{"compound": "Al3Ga3P5As", "space_group": "No. 1", "system": "neutral vacancy on the aluminum sublattice (next to 1 As and 3 P), simulation box of 24 atoms", "method": "PBE", "mean outward shift of the defect site's first shell of neighbours [Å]": -0.039, "largest shift of a host atom [Å]": 0.257}
{"compound": "Al2SbBi", "space_group": "No. 115", "system": "neutral vacancy on the bismuth sublattice, simulation box of 32 atoms", "method": "LDA", "mean outward shift of the defect site's first shell of neighbours [Å]": -0.587, "largest shift of a host atom [Å]": 0.786}
{"compound": "ZrHfCN", "space_group": "No. 156", "system": "neutral antisite hafnium on the zirconium sublattice, simulation box of 36 atoms", "method": "PBEsol", "mean outward shift of the defect site's first shell of neighbours [Å]": -0.018, "largest shift of a host atom [Å]": 0.024}
{"compound": "AlNbO4", "space_group": "I-4m2", "system": "neutral Nb-on-Al antisite, 30-atom cell", "method": "r2SCAN", "mean outward shift of the defect site's first shell of neighbours [Å]": 0.048, "largest shift of a host atom [Å]": 0.113}
{"compound": "TiZr3C4", "space_group": "No. 221", "system": "neutral antisite titanium on the zirconium sublattice, simulation box of 32 atoms", "method": "r2SCAN", "mean outward shift of the defect site's first shell of neighbours [Å]": -0.051, "largest shift of a host atom [Å]": 0.052}
{"compound": "Ti2ZrPb3O9", "space_group": "No. 99", "system": "neutral vacancy on the lead sublattice (site 3 of 3), simulation box of 30 atoms", "method": "PBEsol", "mean outward shift of the defect site's first shell of neighbours [Å]": 0.045, "largest shift of a host atom [Å]": 0.124}
{"compound": "Ti2ZrBa3O9", "space_group": "No. 38", "system": "neutral vacancy on the barium sublattice (site 1 of 2), simulation box of 30 atoms", "method": "r2SCAN", "mean outward shift of the defect site's first shell of neighbours [Å]": 0.057, "largest shift of a host atom [Å]": 0.114}
{"compound": "BC2N", "space_group": "No. 17", "system": "neutral vacancy on the carbon sublattice (next to 2 C and 2 N), -0.8% biaxial strain in the (010) plane, 64-atom supercell", "method": "PBEsol", "mean outward shift of the defect site's first shell of neighbours [Å]": 0.145, "largest shift of a host atom [Å]": 0.173}
{"compound": "Sb2SeTe2", "space_group": "P1", "system": "neutral Te-on-Se antisite (3-fold site), 30-atom cell", "method": "PBE+D3(BJ)", "mean outward shift of the defect site's first shell of neighbours [Å]": 0.050, "largest shift of a host atom [Å]": 0.060}
{"compound": "Sc2GaN3", "space_group": "No. 156", "system": "neutral antisite gallium on the scandium sublattice (site 2 of 4), simulation box of 36 atoms", "method": "PBE", "mean outward shift of the defect site's first shell of neighbours [Å]": -0.096, "largest shift of a host atom [Å]": 0.099}
{"compound": "HgZnSTe", "space_group": "R3m", "system": "neutral Hg-on-S antisite, 28-atom cell", "method": "PBE", "remark": "doubtful: the result may have an error that comes from the set-up or the analysis", "mean outward shift of the defect site's first shell of neighbours [Å]": 0.496}
{"compound": "TaAlN2O", "space_group": "No. 9", "system": "neutral vacancy on the nitrogen sublattice (next to 1 Al and 2 Ta), simulation box of 40 atoms", "method": "PBE", "mean outward shift of the defect site's first shell of neighbours [Å]": -0.093, "largest shift of a host atom [Å]": 0.200}
{"compound": "GaAl2B3N6", "space_group": "Cm", "system": "neutral Al vacancy (4-fold site), 36-atom cell", "method": "PBE+D3(BJ)", "mean outward shift of the defect site's first shell of neighbours [Å]": 0.158, "largest shift of a host atom [Å]": 0.218}
{"compound": "Ge3SSeTe", "space_group": "P3m1", "system": "neutral S-on-Te antisite, 24-atom cell", "method": "PBEsol", "mean outward shift of the defect site's first shell of neighbours [Å]": -0.098, "largest shift of a host atom [Å]": 0.191}
{"compound": "Zr2HfN3", "space_group": "No. 164", "system": "neutral vacancy on the hafnium sublattice, simulation box of 24 atoms", "method": "PBEsol", "mean outward shift of the defect site's first shell of neighbours [Å]": 0.107, "largest shift of a host atom [Å]": 0.107}
{"compound": "Al2GaP2As", "space_group": "No. 44", "system": "neutral antisite aluminum on the gallium sublattice, simulation box of 30 atoms", "method": "PBEsol", "mean outward shift of the defect site's first shell of neighbours [Å]": 0.004, "largest shift of a host atom [Å]": 0.007}